First-principles data

* Sr3AsClBr2 (P4/mmm): HSEsol CBM effective mass 0.38 m_e
* KTlO₂ (No. 166): B3LYP average volume per atom 16.2 A^3/atom
* Ta₃Ir₂In₃ (No. 189): PBEsol lowest q = 0 optical phonon frequency ν_opt (minus sign if imaginary) 82.40 cm-1, phonon contribution to the basal-plane electrical resistivity at room temperature 75.35 μΩ·cm, 300 K lattice-scattering resistivity along c 59.63 μΩ·cm, λ_ep 0.677, electronic mean free path at room temperature 3.835 nm
* Cd₂SnO₄ (cadmium stannate) (No. 55), +1.5% uniaxial strain along [001]: HSE06 calculated energy gap 2.03 eV